First-principles data

formula & case & functional & remark & Δz of the Al atom (positive outward) [angstrom] \\
\hline
fluorinated (0001)-oriented alpha-phase Al₂O₃, fluorine areal density 10.2×10¹⁴ cm⁻² & top Al atom (originally bonded to 3 F and 3 O) carrying 2 CO, in a rebuilt form of the surface, 1.37 nm² cell & r²SCAN+rVV10 & a state may be metastable; the surface has many rebuilt forms, and lower ones may exist & 0.03 \\